First-principles data

compound, space group, theory, remark, mixing energy relative to Y3TaO7 and Y3NbO7 in the Cmcm structure [meV/atom]
Y6TaNbO14, C2/m, MACE-MPA-0 (machine-learned potential), doubtful: the cell and its end members may not have kept one structure, -0.808